Simulation summary

Q: What does DFT-r2SCAN give for ordered Mg0.6Zn0.2Hg0.2S0.2Te0.8 (space group No. 8)?
A: The formation energy per atom is -0.8 eV per atom.